DFT results

C₆Mo₂Si₃V (space group P3m1), +3% uniaxial deformation along [11̄00], cell otherwise fixed | SevenNet-0 (machine-learned potential) | strain energy per atom 8.507 meV atom⁻¹ | axial stress under uniaxial loading (tensile positive) 8.024 GPa